Simulation summary

| formula | symmetry | functional | remark | result |
|---|---|---|---|---|
| Rb3Sr2Pd6Ge6 | I4/mmm | r2SCAN+rVV10 | - | formation energy from the elements -0.53 eV atom⁻¹ |
| diamond (C), doped with 10^19.4 cm⁻³ B, grown at 1700 °C with 10^−3 bar of hydrogen, annealed at 575 °C | - | VASP (PBEsol with hybrid band edges) | hydrogen from H2 or its compound with the anion, whichever gives it the lower chemical potential; in holes, at the solubility limit | log10 of the maximum achievable doping in cm⁻³ 17.76 |
| olivine-type Ca2SiSe4 | - | r²SCAN | - | formation energy from the elements -1.55 eV atom⁻¹ |
| CoNi2Al3 | P-3m1 | r²SCAN | - | magnetic moment 0.00 Bohr magnetons per atom |
| 1:1 complex of H-bond donor SiH3OH with acceptor SH(SiH3) | - | B3LYP-D3(BJ) | - | lengthening of the donor's bond on complexation 0.848 pm |
| LaNi4Al | Cmmm | r²SCAN | - | theoretical density 7.58 g/cm^3; E_hull (compound itself excluded from the hull) -17 meV/atom; cohesive energy 4.76 eV atom⁻¹; density of states at the Fermi level 0.37 per eV per atom |
| AuThNTe | P4/nmm | r2SCAN+rVV10 | - | cell volume per atom 21.5 Å3/atom |
| B-doped Si with a doping level of 10^19.85 cm⁻³ and a growth temperature of 1200 °C | - | VASP (PBEsol with hybrid band edges) | - | log₁₀ of the free-hole density n_h in cm⁻³ 19.85; acceptor energy level 0.0274 eV; log₁₀(solubility/cm⁻³) 19.95; supersaturation Δμ -0.0572 eV |